According to harmonic transition-state theory on RPBE//rev-vdW-DF2, Ti(CH3)Cl* → Ti(CH3)* + Cl* on the Si-terminated C54-TiSi2(111) surface has a base-10 logarithm of the forward reaction rate constant in s⁻¹ at 200 °C of 5.6, a base-10 logarithm of the forward reaction rate constant in s⁻¹ at 300 °C of 7.0, a base-10 logarithm of the forward reaction rate constant in s⁻¹ at 400 °C of 8.0 and a log10 of the reverse rate coefficient in s⁻¹ per surface site at 300 °C, for unit coverages of the reacting species of 10.2.
According to r²SCAN-D4//ωB97X-D3(BJ), gaseous RuF2Cl2 (name: dichlorodifluororuthenium) (remark: a ground state's spin is unsure) has an electronic energy of the quintet relative to the triplet of -0.23 eV and a singlet–triplet electronic energy gap (E_S − E_T) of 0.19 eV.